scalar-relativistic r2SCAN predicts that a free pair of neutral cadmium and iridium atoms (lowest-lying state found, measured from the free-atom dissociation limit) (remark: not checked against measurements) has an interatomic potential at 0.9 Å of 449.7 eV and an interatomic potential at 1 Å of 281.7 eV. scalar-relativistic LDA predicts that an isolated pair of neutral He and Pb atoms (lowest electronic state found, relative to the separate atoms) (remark: not checked against measurements; lacks spin-orbit coupling, which matters here) has an interatomic potential at 2 Å of 0.199 eV, an interatomic potential at 2.2 Å of -0.008 eV, an interatomic potential at 2.4 Å of -0.075 eV and an interatomic potential at 2.6 Å of -0.084 eV. scalar-relativistic r2SCAN gives a free pair of neutral nitrogen and iron atoms (lowest-lying state found, measured from the free-atom dissociation limit) (remark: not checked against measurements) an interatomic potential at 0.9 Å of 28.18 eV, an interatomic potential at 1 Å of 14.24 eV, an interatomic potential at 1.1 Å of 6.145 eV, an interatomic potential at 1.2 Å of 1.532 eV, an interatomic potential at 1.3 Å of -1.098 eV and an interatomic potential at 1.4 Å of -2.507 eV. scalar-relativistic MP2 predicts that a free pair of neutral nickel and bismuth atoms (lowest-lying state found, measured from the free-atom dissociation limit) (remark: not checked against measurements; lacks spin-orbit coupling, which matters here; less sure, as one determinant describes the pair poorly) has an interatomic potential at 2 Å of -0.232 eV.